First-principles data

The reaction Si-O + HF → Si-F + H-O of one molecule with one Si-O bond in amorphous silicon oxycarbide with 9% C and no H (modelled as Si42C10O64) (lowest found in a search over such bonds) was studied in r2SCAN+rVV10 (remark: this method missed its lab check on reaction energies; the glass is a bond-switching model), where its energy of reaction from the separated gas molecule and glass, negative when energetically favored equals -1.91 eV.

Within PBE0-D3(BJ), gaseous Zn(OEt)2 is found to have a dipole moment μ of 1.78 D, a HOMO energy, E$_{HOMO}$ of -7.35 eV, a calculated HOMO-LUMO energy gap of 6.69 eV, a zero-point energy (ZPE) of 366.5 kJ mol⁻¹, a S⦵(298 K) of 418 J/(mol K) and a harmonic IR peak position of the most intense band of 1161 cm-1.

Within DD-PBE0, an interstitially incorporated O$_{2}$ molecule in amorphous InGaZnO$_{4}$ prepared by melt quenching at 270 K/ps (site by a void, relaxed structure for q = 0: triplet O$_{2}$, r(O–In) = 2.59 Å at one end, no O–metal bond at the other) (remark: a learned potential made the glass; not checked against measurements, and a related check on crystals missed; one site in one model) is found to have an E$_{c}$ − ε(0/−2) of 0.99 eV, an E$_{c}$ − ε(0/−1) of 1.48 eV and an E$_{c}$ − ε(−1/−2) of 0.50 eV.

Within DD-RSH-CAM, interstitial hydrogen in tetragonal lead titanate (P4mm, #99) (remark: a lower state may be missing; this method missed its lab check) is found to have an ε(+1/0) − E$_{v}$ of 2.80 eV, an E$_{c}$ − ε(+1/0) of 1.08 eV, an ε(0/−1) − E$_{v}$ of 3.62 eV and an E$_{c}$ − ε(0/−1) of 0.26 eV.

Within optB88-vdW//rev-vdW-DF2, the reaction Al(C2H5)(Cp)* → Al(C2H5)* + (Cp)* on Al/Ir-terminated IrAl(110) (remark: the same calculation in rev-vdW-DF2 missed its lab check; the barrier may be too low, as DFT didn't follow the whole path) is found to have a reaction barrier measured from the adsorbed reactant of 1.19 eV.

Within RPBE//r2SCAN+rVV10, the reaction H* + H* → H2(g) (recombinative desorption) at two neighbouring top atoms (Si-H and Si-H) on hydrogen-covered 4H-SiC(0001) (in-plane supercell area 0.98 nm²) (remark: r2SCAN+rVV10 missed its lab check on barriers; a spin crossing wasn't calculated; a structure isn't fully relaxed; its electronic state is in doubt) is found to have an energy barrier of the reverse surface reaction, from adsorbed products of 0.09 eV.

Within rev-vdW-DF2//r2SCAN+rVV10, the reaction Sc* + 3 F* + 2 HCOOH(g) → Sc vacancy + ScF(HCOO)2(g) + 2 HF(g) at a top Sc atom (originally bonded to 5 F) on ScF3(100) at its fivefold site (1.62 nm² cell) (remark: r2SCAN+rVV10 missed its lab check on which materials etch; the vacancy's form may be peculiar to r2SCAN+rVV10) is found to have a total reaction energy per atom removed of 4.72 eV.

Within transition-state theory on optB88-vdW//r2SCAN+rVV10, the reaction [C5H13O2Si]* + Mo(cht)(CO)3 → [C5H13O2Si]Mo(cht)(CO)2* + CO (Mo(cht)(CO)3 = tricarbonyl(cycloheptatriene)molybdenum) at a full inhibitor layer of trimethoxy(propyl)silane (bound by Si(nPr)(OMe)3 + H* → SiC5H13O2* + CH4O; 2.8 per nm²) on amorphous SiO$_{2}$ with 4.1×10¹⁴ OH/cm² (10 Pa gas pressure, 1.45 nm² cell) (remark: not checked against measurements; an unconfirmed saddle; one patch of a glass that a learned potential made; the slab has a lower form; with estimated vibrations) is found to have a log10(r$_{net}$ / s⁻¹) per site at 150 °C, competing reactions neglected of -14.5, a log10(r$_{net}$ / s⁻¹) per site at 250 °C, competing reactions neglected of -12.0 and a log10(r$_{net}$ / s⁻¹) per site at 350 °C, competing reactions neglected of -10.3.